Calculated properties

DFT-HSE06 predicts that In2Au2Ni3 in R-3m has a density of states within about 0.2 eV of the Fermi level of 0.392 states/eV per atom. DFT-r2SCAN gives a (100)-oriented surface of AgPt4 in C2/m (d_slab = 12.2 Å) a density of states within about 0.2 eV of the Fermi level of 1.474 states/eV per atom. DFT-HSE06 gives double perovskite MoYBa2O6 a density of states within about 0.2 eV of the Fermi level of 0.318 states/eV per atom. DFT-HSE06 predicts that a (110)-oriented surface of AgY2Mg in P4/mmm (d_slab = 5.2 Å) has a density of states within about 0.2 eV of the Fermi level of 0.937 states/eV per atom. HISS predicts that a (10-11)-oriented surface of Ga4Mn3 in R-3m (d_slab = 3.5 Å) (remark: doubtful) has a density of states within about 0.2 eV of the Fermi level of 0.397 states/eV per atom and a spin polarisation near the Fermi level of 7.08 %. vdW-DF predicts that a (100) film of HfAgZn (about 8 Å thick (on the ordered crystal's own axes), with Pd for the outermost Ag) has a density of states within about 0.2 eV of the Fermi level of 0.731 states/eV per atom. DFT-PBEsol gives a (001)-oriented surface of monoclinic wolframite-type WCuO4 in P2/c (d_slab = 7.5 Å) (remark: not the ground state) a density of states within about 0.2 eV of the Fermi level of 0.189 states/eV per atom, a spin polarisation near the Fermi level of 1.16 % and a largest spin moment on one atom of 0.557 μB. DFT-PBEsol gives the (010) surface of NbPtSi in Pnma (9.5 Å film) a density of states within about 0.2 eV of the Fermi level of 0.720 states/eV per atom. DFT-PBEsol predicts that RuCo2PtAl4 in R-3m has a density of states within about 0.2 eV of the Fermi level of 0.459 states/eV per atom, a shear modulus (Hill average) of 95.61 GPa, a Young's modulus (Hill average) of 247.8 GPa, an elastic constant C11 of 347.1 GPa, an elastic constant C12 of 141.4 GPa and an elastic constant C13 of 119.5 GPa. DFT-r2SCAN gives Pt5Fe4V in P4/mmm a density of states within about 0.2 eV of the Fermi level of 0.639 states/eV per atom, a spin polarisation near the Fermi level of -28.27 % and a largest spin moment on one atom of 3.279 μB. DFT-r2SCAN predicts that a (001)-oriented surface of Al2ZnAu8 in P-1 (d_slab = 19.8 Å) (remark: doubtful: the cells may differ in a second way, such as a distortion that only some of them made, so their differences needn't come from the stated change) has a density of states within about 0.2 eV of the Fermi level of 0.290 states/eV per atom. optB88-vdW predicts that a (110) film of AlPt (approximately 9 Å thick) has a density of states within about 0.2 eV of the Fermi level of 0.391 states/eV per atom. DFT-r2SCAN gives Zn2Au4Ce in I4/mmm a density of states within about 0.2 eV of the Fermi level of 0.539 states/eV per atom, a spin polarisation near the Fermi level of 25.29 % and a largest spin moment on one atom of 0.891 μB. DFT-r2SCAN predicts that a (001)-oriented surface of InZnSr3 in Cmcm (d_slab = 8.5 Å) has a density of states within about 0.2 eV of the Fermi level of 0.735 states/eV per atom. r2SCAN+D3(BJ) gives a (110)-oriented surface of ScMg4Ca3 in P4/mmm (d_slab = 10.7 Å) a density of states within about 0.2 eV of the Fermi level of 0.926 states/eV per atom. DFT-PBEsol predicts that CoPt in P4/nmm has a density of states within about 0.2 eV of the Fermi level of 0.997 states/eV per atom, a mean Fermi velocity of 3.767 10⁵ m/s, a spin polarisation near the Fermi level of -50.12 %, a shear modulus (Hill average) of 115.3 GPa, a Young's modulus (Hill average) of 300.9 GPa and an elastic constant C11 of 468.1 GPa. When CoPt (phase not stated) is measured, the Young's modulus is 196.13 GPa (tempered after quenching, partly ordered).